DFT results

MS-B86bl run on Ag3Cu [P-6m2] (remark: doubtful: it includes the strain energy of another functional's geometry) finished: formation energy = 0.08 eV/atom
r2SCAN+D3(BJ) run on HfZr2N [Cmc2_1], neutral vacant nitrogen site (Va(N)), 32 atoms per supercell, pure elements as reference (remark: doubtful: it includes the strain energy of another functional's geometry) finished: formation energy = 4.32 eV
HSE06 run on Ni3Au2In2 [R-3m], (0001) surface plane, 13.3 Å slab (remark: doubtful: it includes the strain energy of another functional's geometry) finished: surface energy = 1.04 J/m2
rev-vdW-DF2 run on YAgSSe [R-3m], (10-11) surface plane, 11.2 Å slab (remark: doubtful: it includes the strain energy of another functional's geometry) finished: surface energy = 0.89 J/m2